Q: What does RPBE//r²SCAN+rVV10 give for the reaction O-Zr(NMe2)3* + H → O-Zr(NMe2)2* + HNMe2 (ligand's removal by a hydrogen atom; following O-H* + Zr(NMe2)4 → O-Zr(NMe2)3* + HNMe2; the grafted Zr is bonded to one O and one OH of the surface) on α-cristobalite SiO2(101) with 4.9 single silanols per nm² (1.63 nm² cell) (remark: not checked against measurements; a lower path may exist; other bonds change too)?
A: The energy barrier of the reverse surface reaction, from adsorbed products is 1.04 eV and the max(Ej − Ei) over all states i and later states j of the reaction path, including the desorbed state is 0.49 eV.

Q: What does RPBE//r²SCAN+rVV10 give for the reaction GeH3SiH3(g) → GeH3* + SiH3* (dissociative adsorption) at two neighbouring rebonded atoms at a step's foot (bare Si and bare Si) on otherwise H-saturated Si(001)(2×1) containing rebonded SB steps (4.73 nm² supercell) (remark: r2SCAN+rVV10 missed its lab check on barriers; other bonds change too; the product isn't quite the equation's)?
A: The reverse reaction barrier is 1.13 eV.